DFT results

Q: What does mBEEF give for InBi (space group P4/nmm) ((110)-plane biaxial strain: +1.6%)?
A: The strain energy per atom is 2.015 meV atom⁻¹ and the mean in-plane normal stress in the tension-positive convention is 0.649 GPa.

Task: estimate the r2SCAN result for PbHgSe2 (space group P4/mmm) (keeping the PbHgTe2 lattice).
Answer: DOS near EF (about ±0.2 eV) 0.527 states/eV per atom

Task: estimate the r2SCAN result for NaCuSe (space group P63/mmc).
Answer: G_Hill 24.01 GPa, Young's modulus (Voigt–Reuss–Hill average) 60.98 GPa, single-crystal elastic constant C11 128.2 GPa, single-crystal elastic constant C12 56.33 GPa and single-crystal elastic constant C13 16.86 GPa

Q: What does PBEsol give for Sc2Ni2S7 (space group Fd-3m)?
A: The DOS near EF (about ±0.4 eV) is 0.365 states/eV per atom.

Task: estimate the MACE-MPA-0 (machine-learned potential) result for HgZn3S2Se2 (space group R3m) ((0001)-plane biaxial strain: +1%).
Answer: average volume per atom 23.8 A^3/atom

Q: What does vdW-DF2 give for Zr6GaP2 (space group P-62m) (remark: doubtful: the average over energy may be far from the value at the Fermi level itself, and can even change the other way)?
A: The DOS near EF (about ±0.2 eV) is 0.412 states/eV per atom.

Task: estimate the LDA result for SrZrFe4Ge4 (space group C2/m).
Answer: magnetic moment 0.66 μ_B/atom

Task: estimate the PET-OMAD-S (machine-learned potential) result for Ge2SnSSe2 (space group C2) (C2-ordered, unlike-pair fraction 50%).
Answer: ΔE vs. Imm2 order -1.593 meV atom⁻¹

Task: estimate the BEEF-vdW result for NaZnP (space group P-6m2) (remark: doubtful: the result may have an error that comes from the set-up or the analysis).
Answer: lowest zone-centre optic mode frequency (negative when imaginary) 47.60 cm-1

Q: What does PBEsol give for Rh8Ge (space group I4/mmm) ((110)-plane biaxial strain: +3%)?
A: The DOS near EF (about ±0.2 eV) is 1.421 states/eV per atom, the strain energy per atom is 17.85 meV atom⁻¹ and the mean in-plane normal stress in the tension-positive convention is 6.647 GPa.

Task: estimate the PBEsol result for Mn2Rh3Sb (space group P-3m1) (+3% (0001) biaxial strain, out-of-plane dimension fixed).
Answer: mean in-plane normal stress in the tension-positive convention 11.47 GPa

Task: estimate the HSE06 result for Tl2PdF3I (space group Amm2) (on the lattice of Cs2PdF3I).
Answer: calculated min. direct gap 2.169 eV

Q: What does r2SCAN give for RbMgAs (space group P4/nmm)?
A: The calculated band gap is 1.62 eV.

Task: estimate the r2SCAN result for Sr4AgAuO6 (space group Cmcm) (P = 20 GPa).
Answer: length of lattice vector a 12.51 Å, unit-cell parameter b 5.152 Å, cell length c 10.01 Å, mass density 7.729 g cm⁻³, average nearest-neighbor distance 2.129 Å and average distance from the Sr site to its 7 nearest neighbors 2.515 Å

Task: estimate the HSE06 result for Pb4SnS3Se2 (space group I4/mmm).
Answer: onset energy of strong light absorption (abs. coeff. 10/μm) 1.665 eV, reflectance at 589 nm 45.66 %, refractive index n (λ = 589 nm) 4.854, imaginary refractive index (589 nm) 1.208, refractive index n (λ = 193 nm) 0.857 and imaginary refractive index (193 nm) 1.735

Q: What does r2SCAN give for CrIr2Sn (space group Fm-3m)?
A: The magnetic moment is 1.01 μ_B/atom.